When cubic ScPd6Cu in Fm-3m, No. 225 is calculated with r2SCAN, the wavelength of the dip in reflectivity is 620 nm and the dip reflectivity R_dip is 54 %. When orthorhombic Ca3IrN3 in Cmcm, No. 63 is calculated with r2SCAN, the wavelength of the dip in reflectivity is 550 nm and the dip reflectivity R_dip is 16 %. We ran r2SCAN on SrCu6Sb4 in P-6 and found that its wavelength of the dip in reflectivity is 440 nm and its dip reflectivity R_dip is 50 %. We ran r2SCAN on cubic Y8CuSe7 in Fm-3m, No. 225 and found that its wavelength of the dip in reflectivity is 390 nm and its dip reflectivity R_dip is 15 %. We ran r2SCAN on monoclinic TaRhPt3 in C2/c, No. 15 and found that its wavelength of the dip in reflectivity is 540 nm and its dip reflectivity R_dip is 55 %. We ran r2SCAN on hexagonal La2Pd2GeP in P-6m2, No. 187 and found that its wavelength of the dip in reflectivity is 520 nm and its dip reflectivity R_dip is 34 %. We ran r2SCAN on PtAu2Sn3 in R-3c and found that its wavelength of the dip in reflectivity is 740 nm and its dip reflectivity R_dip is 67 %. When monoclinic Ag5SnSe5 in C2/m, No. 12 is calculated with r2SCAN, the wavelength of the dip in reflectivity is 670 nm and the dip reflectivity R_dip is 28 %. When orthorhombic SbP2O6 in Cmcm, No. 63 is calculated with r2SCAN, the wavelength of the dip in reflectivity is 630 nm and the dip reflectivity R_dip is 8 %. We ran r2SCAN+rVV10 on hexagonal CsMo3Se3 in P6_3/m, No. 176 and found that its wavelength of the dip in reflectivity is 400 nm and its dip reflectivity R_dip is 37 %. We ran r2SCAN on TaMoGaC in P-3m1 and found that its wavelength of the dip in reflectivity is 550 nm and its dip reflectivity R_dip is 42 %. We ran r2SCAN on monoclinic Ca2Mn2N3 in C2/m, No. 12 and found that its wavelength of the dip in reflectivity is 720 nm and its dip reflectivity R_dip is 36 %. We ran r2SCAN on orthorhombic MoNiPd in Imm2, No. 44 and found that its wavelength of the dip in reflectivity is 650 nm and its dip reflectivity R_dip is 60 %. When BaZn2AlSi in I4mm is calculated with r2SCAN, the wavelength of the dip in reflectivity is 670 nm and the dip reflectivity R_dip is 45 %. We ran r2SCAN on cubic TaFeRuGe in F-43m, No. 216 and found that its wavelength of the dip in reflectivity is 700 nm and its dip reflectivity R_dip is 45 %. We ran r2SCAN on WRuPd in Cmcm and found that its wavelength of the dip in reflectivity is 460 nm and its dip reflectivity R_dip is 58 %. When tetragonal Sc2GaGe2 in P4/mbm, No. 127 is calculated with r2SCAN, the wavelength of the dip in reflectivity is 500 nm and the dip reflectivity R_dip is 53 %. When RhZn3 in Pm-3m is calculated with r2SCAN, the wavelength of the dip in reflectivity is 490 nm and the dip reflectivity R_dip is 29 %. We ran r2SCAN on hexagonal HfVCAs in P6_3mc, No. 186 and found that its wavelength of the dip in reflectivity is 540 nm and its dip reflectivity R_dip is 44 %. We ran r2SCAN on bcc Sn in Im-3m and found that its wavelength of the dip in reflectivity is 680 nm and its dip reflectivity R_dip is 85 %. We ran r2SCAN on tetragonal Y2Cu3AgAl4 in P-4m2, No. 115 and found that its wavelength of the dip in reflectivity is 520 nm and its dip reflectivity R_dip is 39 %. When CuSe in Cmcm is calculated with r2SCAN, the wavelength of the dip in reflectivity is 660 nm and the dip reflectivity R_dip is 25 %. When tetragonal CaCu4As3 in P4/mmm, No. 123 is calculated with r2SCAN, the wavelength of the dip in reflectivity is 720 nm and the dip reflectivity R_dip is 35 %. We ran r2SCAN on tetragonal YNiSiN in P4/nmm, No. 129 and found that its wavelength of the dip in reflectivity is 650 nm and its dip reflectivity R_dip is 22 %. We ran r2SCAN on tetragonal MgNi2Si2 in I4/mmm, No. 139 and found that its wavelength of the dip in reflectivity is 400 nm and its dip reflectivity R_dip is 34 %. When tetragonal ordered Ca2Mg0.5Zn2.5 in P4/mmm, No. 123 is calculated with r2SCAN, the wavelength of the dip in reflectivity is 570 nm and the dip reflectivity R_dip is 57 %. When RhPdZnIn in F-43m is calculated with r2SCAN, the wavelength of the dip in reflectivity is 700 nm and the dip reflectivity R_dip is 52 %. When MgPdPt4As in P4/mmm is calculated with r2SCAN, the wavelength of the dip in reflectivity is 660 nm and the dip reflectivity R_dip is 59 %. When orthorhombic Pt5In3 in Cmmm, No. 65 is calculated with r2SCAN, the wavelength of the dip in reflectivity is 700 nm and the dip reflectivity R_dip is 56 %. When monoclinic Nb2NiSe2S4 in C2/m, No. 12 is calculated with r2SCAN+rVV10, the wavelength of the dip in reflectivity is 410 nm and the dip reflectivity R_dip is 32 %. When tetragonal DyMgSn in I4/mmm, No. 139 is calculated with r2SCAN, the wavelength of the dip in reflectivity is 700 nm and the dip reflectivity R_dip is 43 %. We ran r2SCAN on tetragonal ScRuSn4 in I4/mcm, No. 140 and found that its wavelength of the dip in reflectivity is 410 nm and its dip reflectivity R_dip is 50 %.